Calculated properties

| formula | functional | d(Ni–P) of the new bond in the first product [Å] | Mayer bond order of the new Ni-P bond in the first product | Hirshfeld partial charge on the Ni atom of the first product [e] | d(H–C) of the new bond in the second product [Å] | Mayer bond order of the second product's new hydrogen–carbon bond |
|---|---|---|---|---|---|---|
| the gas-phase protolysis Ni(CH2CHCH2)Cp + PH3 → Ni(CH2CHCH2)(PH2) + CpH | ωB97X-D3(BJ) | 2.14 | 1.01 | 0.11 | 1.11 | 0.92 |